Computed values

r2SCAN+rVV10 predicts that a rearranged form of amorphous Al2O3 with OH, after replacing 1.8 OH per nm² by Br (1.11 nm² cell) (remark: a rebuilt layer, which a real surface needn't reach; one patch of a glass that a learned potential made) has a change in the vacuum level from the unmodified surface, with potentials aligned deep in the slab of 1.44 eV.
ωB97M-V/SMD//B3LYP-D4 with 12 explicit outer waters gives the reaction [Fe(H$_{3}$SiO$_{4}$)(H$_{2}$O)$_{5}$]⁺ + H$_{3}$SiO$_{4}$⁻ ⇌ [Fe(H$_{3}$SiO$_{4}$)$_{2}$(H$_{2}$O)$_{4}$] + H$_{2}$O in water (ligand, in any protonation state: silicate) (remark: this method missed its lab check; the method's mean absolute error on like measurements is 2.5 log units) a log10 K$_{assoc}$ at T = 25 °C of 4.4 and a standard free energy of reaction (ΔG°_r, 25 °C) of -25.3 kJ mol⁻¹.